{"compound": "Rb₂PdSSe", "space_group": "Cmc2₁, no. 36", "method": "GGA-PBEsol", "θD from the mean sound velocity [K]": 165.9}